First-principles data

| Crystal | Case | Method | Remark | Shortest edge of the pseudocubic cell [Å] | Middle edge of the pseudocubic cell [Å] | Longest edge of the pseudocubic cell [Å] |
|---|---|---|---|---|---|---|
| tetragonal (P42/nmc) ZrO2 with Sc on 6.25% of the cation sites and H on 3.12% of the anion sites | stress-free, one quasi-random Zr30Sc2O62H2 cell | DFT (r2SCAN) | not checked against measurements | 5.087 | 5.087 | 5.214 |
| Hf0.5Zr0.5O2 + 6.25 at.% La + 6.25 at.% Ta (cation basis), orthorhombic Pbca, antipolar | clamped to the polar phase's (001) plane at 0% biaxial strain, in its own lowest orientation, one quasi-random Hf14Zr14La2Ta2O64 cell | DFT-PBEsol | not checked against measurements | 5.045 | 5.072 | 5.263 |
| centrosymmetric orthorhombic (Pbcn) HfO2 with Sc dopants on 9.38% and V dopants on 9.38% of the metal sites | stress-free, one quasi-random Hf26Sc3V3O64 cell | DFT-PBEsol | not checked against measurements | 4.861 | 5.153 | 5.690 |
| antipolar orthorhombic (Pbca) HfO2 doped with 6.25 cat.% Lu, charge-compensated by oxygen vacancies on 1.56% of the O sites | clamped to the polar phase's (111) plane at +2% biaxial strain, in its own lowest orientation, one quasi-random Hf30Lu2O63 cell | DFT (r2SCAN) | not checked against measurements | 5.070 | 5.129 | 5.277 |